DFT results

crystal & system & method & remark & (E$_{slab}$ − N·E$_{bulk}$)/(2A), with E$_{bulk}$ at the same strain as the slab [J/m²] & excess energy over the strain-free bulk monoclinic polymorph (P21/c) [meV per cation] & abs. face-to-face vacuum-level offset [eV] \\
\hline
substrate-free HfO$_{2}$ film 8 cation layers thick, cut parallel to the (112) plane of the tetragonal P42/nmc crystal & indexed on a 3.6 × 3.6 × 5.2 Å cell, at +3% biaxial strain, bare & LDA on r2SCAN+rVV10 geometries & not checked against measurements; the film left that phase as it relaxed, and what it became depends on the search & 1.773 & 720.9 & 0.00 \\